Calculated properties

Crystal & System & Functional & Shortest Al-Si distance from the solute [Å] & Shortest Al-W distance from the solute [Å] & Voronoi volume of the Al solute [Å³] \\
\hline
Al substitution for W at the (112)[1$\bar{1}$0] symmetric tilt GB in C11b-type WSi$_{2}$ & most stable solute configuration, Γ = 1/0.82 atoms/nm² & r2SCAN & 2.59 & 3.44 & 16.1 \\